Calculated properties

monoclinic C5 Hf1 Nb1 Ta1 Ti2 [Cm]
functional: r²SCAN
theoretical density: 9.15 g/cm^3
decomposition energy (negative if stable): 21 meV per atom
cohesive energy (E$_{coh}$): 7.72 eV per atom
N(E$_{F}$): 0.26 per eV per atom

rhombohedral B1 Cs3 Se3 [R$\bar{3}$c]
functional: r²SCAN
bulk modulus B$_{0}$: 12 GPa